Computed values

| crystal | symmetry | theory | electronic DOS in a window of about ±0.2 eV centered on the Fermi energy [states/eV per atom] |
|---|---|---|---|
| Si4C3Ge | Pmm2 | LAK | 0.092 |
| Ti-Co-Ni-Al compound TiCoNiAl | Pmmm | PBEsol+SOC | 0.809 |